Within PBE+U, Ca$_2$NiB$_2$O$_6$ (space group No. 14) is found to have an enthalpy of formation of -2.87 eV/atom.
PbSi$_2$N$_4$ (space group No. 122) was studied in DFT (PBEsol) (remark: doubtful: it includes the strain energy of another functional's geometry), where its enthalpy of formation equals -0.49 eV/atom.
SnPbSi$_4$Ge$_6$ (space group No. 21) was studied in SevenNet-l3i5 (machine-learned potential), where its enthalpy of formation equals 0.09 eV/atom.
Within r2SCAN meta-GGA, Ga$_3$In$_2$Sb$_5$ (space group No. 160) is found to have an enthalpy of formation of -0.21 eV/atom.
SrCaTiSnO$_6$ (space group No. 99) was studied in DFT (PBE) (remark: doubtful: it includes the strain energy of another functional's geometry), where its enthalpy of formation equals -2.59 eV/atom.
C49 HfSi2 (space group Cmcm) was studied in DFT (PBEsol), where its enthalpy of formation equals -0.66 eV/atom.
AuIn (space group No. 8) was studied in PET-OMAD-S (machine-learned potential), where its enthalpy of formation equals -0.10 eV/atom. As measured, AuIn (phase not stated) has a formation enthalpy of -10.8 kcal/mol (298.15 K).
Within rSCAN, Hg$_2$MgS$_2$Se (space group No. 119) (remark: doubtful: it includes the strain energy of another functional's geometry) is found to have an enthalpy of formation of -0.73 eV/atom.
Within DFT (PBE), Li$_6$LaYAs$_4$ (space group No. 10) is found to have an enthalpy of formation of -1.02 eV/atom.
Within r2SCAN meta-GGA, La$_3$Ni$_2$ (space group No. 148) is found to have an enthalpy of formation of -0.23 eV/atom.
CdBe$_4$S$_5$ (space group No. 160) was studied in DFT (PBEsol), where its enthalpy of formation equals -0.91 eV/atom.
Ca2ZrTaO6 (space group P4/mmm) was studied in DFT (PBEsol), where its enthalpy of formation equals -3.05 eV/atom.
Within MS2, TaNbVN$_3$ (space group No. 156) (remark: doubtful: it includes the strain energy of another functional's geometry) is found to have an enthalpy of formation of -1.14 eV/atom.
CsKPdF$_6$ (space group No. 216) was studied in DFT-LDA, where its enthalpy of formation equals -2.31 eV/atom.
Within revPBE+D3(BJ), La$_2$SnN$_2$S$_2$ (space group No. 187) is found to have an enthalpy of formation of -0.99 eV/atom.
SnGe3 (space group P3m1) was studied in LAK (remark: doubtful: it includes the strain energy of another functional's geometry), where its enthalpy of formation equals 0.10 eV/atom.
Within DFT (PBE), W$_2$MoO$_9$ (space group No. 65) (remark: doubtful: it includes the strain energy of another functional's geometry) is found to have an enthalpy of formation of -2.02 eV/atom.
Within DFT-LDA, Ga$_2$SbBr (space group No. 187) is found to have an enthalpy of formation of -0.19 eV/atom.
Within DFT (PBEsol), RbCd$_4$P$_3$ (space group No. 166) is found to have an enthalpy of formation of -0.18 eV/atom.
Within DFT (PBE), trisilver phosphide (space group No. 194) is found to have an enthalpy of formation of 0.14 eV/atom.
Within DFT (PBE), Ca$_2$HfTeO$_6$ (space group No. 12) is found to have an enthalpy of formation of -2.55 eV/atom.
Within SevenNet-l3i5 (machine-learned potential), BaSrTi2Se6 (space group P4/mmm) is found to have an enthalpy of formation of -1.39 eV/atom.
InGa$_4$AsSb$_4$ (space group No. 160) was studied in r2SCAN meta-GGA (remark: doubtful: it includes the strain energy of another functional's geometry), where its enthalpy of formation equals -0.23 eV/atom.
LiAg$_2$Sn (space group No. 131) was studied in r2SCAN meta-GGA, where its enthalpy of formation equals -0.09 eV/atom.